{"formula": "O_i near the a-HfO2/a-In2O3 interface", "case": "5.0 Å from interface 2 in a-In2O3, coordinated by 2 In and 1 O in the +2 charge state and by 3 In in the -2 charge state", "xc": "HISS", "remark": "one site in one model; a metastable level in HSE06; includes a wider rearrangement of the stack; the defect moves or rebonds away from this site; not converged with the cell's size; its depth differs with its charge; the same calculation in HSE06 missed its lab check", "E(+1/0) − EV, with EV of amorphous In2O3 [eV]": 1.09}